According to SevenNet-l3i5 (machine-learned potential), CGe7 (P-43m, cubic) has a lowest optical-branch frequency at the BZ center (negative for an imaginary mode) of 68.51 cm⁻¹. According to PET-OMat-S (machine-learned potential), C2GePb3 (P63mc, hexagonal) has a lowest optical-branch frequency at the BZ center (negative for an imaginary mode) of 16.45 cm⁻¹. According to PET-OMAD-S (machine-learned potential), alpha′-Ag3In (+1.6% biaxial strain in (111), no Poisson relaxation) has a lowest optical-branch frequency at the BZ center (negative for an imaginary mode) of 83.19 cm⁻¹. At the SevenNet-0 (machine-learned potential) level, ThPd2H2 (P6/mmm) (remark: doubtful: it relaxed to a cell whose proportions differ from the given one's by over 8%) shows a lowest optical-branch frequency at the BZ center (negative for an imaginary mode) of -45.31 cm⁻¹. According to SevenNet-0 (machine-learned potential), wurtzite CdTe (P63mc) (+0.5% biaxial strain in the (0001) plane) has a lowest optical-branch frequency at the BZ center (negative for an imaginary mode) of 30.57 cm⁻¹. At the DFT (PBE) level, AsIn4N3 (P-43m, cubic) (under uniaxial strain of +2.25% in the [111] direction) shows a lowest optical-branch frequency at the BZ center (negative for an imaginary mode) of 82.18 cm⁻¹. At the DFT (PBE) level, Ge5C3 (P-43m) (+1% uniaxial strain along [001]) shows a lowest optical-branch frequency at the BZ center (negative for an imaginary mode) of 135.9 cm⁻¹. At the PET-OMat-S (machine-learned potential) level, ordered Hf0.5Ti0.5Si2 (Amm2, orthorhombic) shows a lowest optical-branch frequency at the BZ center (negative for an imaginary mode) of 142.0 cm⁻¹.